compound	space group	theory	remark	result
Cs$_{3}$TlW$_{2}$S$_{8}$	Pc	G0W0 with the Bethe-Salpeter equation (from r2SCAN)	-	calculated optical gap E$_{opt}$ from G_0W_0 plus the Bethe-Salpeter equation 2.72 eV; lowest direct exciton energy (G0W0+BSE) 2.73 eV; calculated electron–hole binding energy counted in the optical gap E$_{opt}$ 0.81 eV
SrCa$_{2}$(O$_{2}$)$_{3}$	C2/c	G0W0 with the Bethe-Salpeter equation (from r2SCAN)	estimated for the indirect exciton, with the direct one at 4.52 eV	calculated optical gap E$_{opt}$ from G_0W_0 plus the Bethe-Salpeter equation 3.86 eV